First-principles data

## MoF5 adsorbate on Si-terminated Mo3Si(110) bearing 14.8 F atoms nm⁻², supercell area of 1.35 nm²
rev-vdW-DF2 results
remark: the surface itself rearranges; an adsorbed state may be short-lived; the layer has a lower arrangement that the search missed; may include a further rebuilding of the surface
shortest adsorbate-to-substrate F–Mo bond distance: 2.09 Å
length of the longest Mo-F bond within the adsorbed species: 2.10 Å